DFT results

BiIn2SnTe4 in P2/m, No. 10 by r²SCAN+rVV10 => tellurium 5p occupation number per atom 4.3, tellurium 5p band centre (filled states only, Fermi level at zero) -3.08 eV
Sr3Pd4In4 in Immm, No. 71 by r2SCAN => palladium 4d occupation number per atom 9.5, palladium 4d band centre (filled states only, Fermi level at zero) -2.83 eV, indium 5s occupation number per atom 1.3, indium 5s band centre (filled states only, Fermi level at zero) -5.50 eV, indium 5p occupation number per atom 2.3, indium 5p band centre (filled states only, Fermi level at zero) -2.40 eV
LaSiBO5 in P3121 by r2SCAN => boron 2p occupation number per atom 1.0, normalized first moment of the occupied B 2p projected density of states about the VBM -6.14 eV, oxygen 2p occupation number per atom 5.0, normalized first moment of the occupied O 2p projected density of states about the VBM -3.02 eV
barium yttrium ruthenate (Ba2YRuO6) in Fm-3m, No. 225 by r2SCAN => oxygen 2p occupation number per atom 5.0, normalized first moment of the occupied O 2p projected density of states about the VBM -2.55 eV
BaGaNbO5 in C2/c, No. 15 by r2SCAN => barium 5p occupation number per atom 5.9, normalized first moment of the occupied Ba 5p projected density of states about the VBM -9.81 eV, gallium 4s occupation number per atom 0.5, normalized first moment of the occupied Ga 4s projected density of states about the VBM -5.40 eV, gallium 4p occupation number per atom 0.8, normalized first moment of the occupied Ga 4p projected density of states about the VBM -3.08 eV
LaCu3Si in I4mm, No. 107 by r2SCAN => lanthanum 5d occupation number per atom 2.4, lanthanum 5d band centre (filled states only, Fermi level at zero) -2.58 eV, lanthanum 4f occupation number per atom 0.2, lanthanum 4f band centre (filled states only, Fermi level at zero) -2.10 eV, copper 3d occupation number per atom 9.7, copper 3d band centre (filled states only, Fermi level at zero) -3.22 eV
DyFeGe2 in P2_1/m, No. 11 by r2SCAN => germanium 4p occupation number per atom 2.9, germanium 4p band centre (filled states only, Fermi level at zero) -3.46 eV
W2Ga2Al7 in C2/m by r2SCAN => tungsten 5d occupation number per atom 5.5, tungsten 5d band centre (filled states only, Fermi level at zero) -2.64 eV, gallium 4s occupation number per atom 1.0, gallium 4s band centre (filled states only, Fermi level at zero) -7.36 eV, gallium 4p occupation number per atom 2.3, gallium 4p band centre (filled states only, Fermi level at zero) -4.28 eV
C16H16N2O4S in P2_1, No. 4 by r²SCAN+rVV10 => nitrogen 2p occupation number per atom 2.8, normalized first moment of the occupied N 2p projected density of states about the VBM -6.41 eV, sulfur 3p occupation number per atom 2.7, normalized first moment of the occupied S 3p projected density of states about the VBM -4.70 eV
Cs3Cd2GeBr9 in P-3m1, No. 164 by r²SCAN+rVV10 => germanium 4p occupation number per atom 1.6, bromine 4p occupation number per atom 5.6, normalized first moment of the occupied Br 4p projected density of states about the VBM -2.13 eV
V2FePt in P4/mmm, No. 123 by r2SCAN => vanadium 3d occupation number per atom 3.9, vanadium 3d band centre (filled states only, Fermi level at zero) -2.02 eV, iron 3d occupation number per atom 6.7, iron 3d band centre (filled states only, Fermi level at zero) -2.82 eV, platinum 5d occupation number per atom 8.9, platinum 5d band centre (filled states only, Fermi level at zero) -4.43 eV
C12H9EuN2O8 in Cc, No. 9 by r²SCAN+rVV10 => europium 4f occupation number per atom 6.2, normalized first moment of the occupied Eu 4f projected density of states about the VBM -1.38 eV, carbon 2p occupation number per atom 2.4, normalized first moment of the occupied C 2p projected density of states about the VBM -5.51 eV, oxygen 2p occupation number per atom 4.7, normalized first moment of the occupied O 2p projected density of states about the VBM -4.03 eV
Ga6GeTe10 in C2, No. 5 by r²SCAN+rVV10 => tellurium 5s occupation number per atom 1.7, normalized first moment of the occupied Te 5s projected density of states about the VBM -10.88 eV, tellurium 5p occupation number per atom 4.2, normalized first moment of the occupied Te 5p projected density of states about the VBM -2.51 eV
La4InSnN in Cmcm, No. 63 by r2SCAN => nitrogen 2p occupation number per atom 3.9, nitrogen 2p band centre (filled states only, Fermi level at zero) -3.13 eV
Tl3Bi2InSe6 in C2/m, No. 12 by r²SCAN+rVV10 => indium 5s occupation number per atom 1.0, normalized first moment of the occupied In 5s projected density of states about the VBM -5.93 eV, indium 5p occupation number per atom 1.6, selenium 4p occupation number per atom 4.5, normalized first moment of the occupied Se 4p projected density of states about the VBM -2.41 eV
La3RuIn in P-1 by r2SCAN => indium 5s occupation number per atom 1.2, indium 5s band centre (filled states only, Fermi level at zero) -5.42 eV, indium 5p occupation number per atom 2.2, indium 5p band centre (filled states only, Fermi level at zero) -1.34 eV
NaBiCrMoO8 in I-4, No. 82 by r2SCAN => molybdenum 4d occupation number per atom 3.4, normalized first moment of the occupied Mo 4d projected density of states about the VBM -3.87 eV, oxygen 2p occupation number per atom 4.8, normalized first moment of the occupied O 2p projected density of states about the VBM -2.33 eV
CaHfRh4Si4 in P4/mmm, No. 123 by r2SCAN => hafnium 5d occupation number per atom 2.9, hafnium 5d band centre (filled states only, Fermi level at zero) -2.66 eV, rhodium 4d occupation number per atom 8.4, rhodium 4d band centre (filled states only, Fermi level at zero) -3.49 eV, silicon 3p occupation number per atom 2.9, silicon 3p band centre (filled states only, Fermi level at zero) -4.13 eV
CeHf3O8 in P-1 by r2SCAN => cerium 5d occupation number per atom 1.4, normalized first moment of the occupied Ce 5d projected density of states about the VBM -3.02 eV, cerium 4f occupation number per atom 0.9, normalized first moment of the occupied Ce 4f projected density of states about the VBM -1.32 eV, hafnium 5d occupation number per atom 1.6, normalized first moment of the occupied Hf 5d projected density of states about the VBM -3.13 eV
Ba3BiN2 in Cmcm, No. 63 by r²SCAN+rVV10 => nitrogen 2p occupation number per atom 3.8, normalized first moment of the occupied N 2p projected density of states about the VBM -4.30 eV
quadruple perovskite YMn3Al4O12 by r²SCAN+U => oxygen 2p occupation number per atom 5.1, normalized first moment of the occupied O 2p projected density of states about the VBM -2.70 eV
La3RhSe2 in I4/mmm, No. 139 by r²SCAN+rVV10 => selenium 4p occupation number per atom 4.5, selenium 4p band centre (filled states only, Fermi level at zero) -4.29 eV
AgUNbO6 in P-31c by r2SCAN => silver 4d occupation number per atom 9.9, normalized first moment of the occupied Ag 4d projected density of states about the VBM -1.18 eV, uranium 6d occupation number per atom 1.6, normalized first moment of the occupied U 6d projected density of states about the VBM -4.42 eV, uranium 5f occupation number per atom 2.5, normalized first moment of the occupied U 5f projected density of states about the VBM -2.72 eV
LiAcPt2Ge2 in P-3m1, No. 164 by r2SCAN => germanium 4s occupation number per atom 1.4, germanium 4s band centre (filled states only, Fermi level at zero) -9.08 eV, germanium 4p occupation number per atom 2.9, germanium 4p band centre (filled states only, Fermi level at zero) -3.48 eV
Na5Co3F14 in P21/c by r²SCAN+U => cobalt 3d occupation number per atom 6.6, normalized first moment of the occupied Co 3d projected density of states about the VBM -4.38 eV, fluorine 2p occupation number per atom 5.7, normalized first moment of the occupied F 2p projected density of states about the VBM -2.14 eV
ZrRuGa5 in P4/mmm, No. 123 by r2SCAN => gallium 4p occupation number per atom 2.0, gallium 4p band centre (filled states only, Fermi level at zero) -4.02 eV
Ba2Cu3AuSb4 in P-4m2, No. 115 by r2SCAN => antimony 5s occupation number per atom 1.8, antimony 5s band centre (filled states only, Fermi level at zero) -9.42 eV, antimony 5p occupation number per atom 4.1, antimony 5p band centre (filled states only, Fermi level at zero) -2.94 eV
CsAlP2Se7 in C2, No. 5 by r²SCAN+rVV10 => cesium 5p occupation number per atom 6.0, normalized first moment of the occupied Cs 5p projected density of states about the VBM -7.71 eV, aluminum 3p occupation number per atom 1.8, phosphorus 3p occupation number per atom 3.0, selenium 4p occupation number per atom 4.4, normalized first moment of the occupied Se 4p projected density of states about the VBM -2.18 eV
MnZrO4 in P2/c, No. 13 by r²SCAN+U => manganese 3d occupation number per atom 4.8, normalized first moment of the occupied Mn 3d projected density of states about the VBM -3.87 eV, zirconium 4d occupation number per atom 1.7, normalized first moment of the occupied Zr 4d projected density of states about the VBM -3.49 eV, oxygen 2p occupation number per atom 4.9, normalized first moment of the occupied O 2p projected density of states about the VBM -2.76 eV
Cs3ScU2Se6 in C2/m by r²SCAN+rVV10 => selenium 4p occupation number per atom 4.8, selenium 4p band centre (filled states only, Fermi level at zero) -3.41 eV
Ni3PdSe8 in C2/m, No. 12 by r²SCAN+rVV10 => nickel 3d occupation number per atom 8.6, nickel 3d band centre (filled states only, Fermi level at zero) -2.95 eV, palladium 4d occupation number per atom 8.7, palladium 4d band centre (filled states only, Fermi level at zero) -4.27 eV, selenium 4p occupation number per atom 4.3, selenium 4p band centre (filled states only, Fermi level at zero) -3.54 eV
TiCo4Zn in F-43m, No. 216 by r2SCAN => titanium 3d occupation number per atom 3.0, titanium 3d band centre (filled states only, Fermi level at zero) -2.26 eV, cobalt 3d occupation number per atom 7.8, cobalt 3d band centre (filled states only, Fermi level at zero) -2.90 eV, zinc 3d occupation number per atom 10, zinc 3d band centre (filled states only, Fermi level at zero) -7.45 eV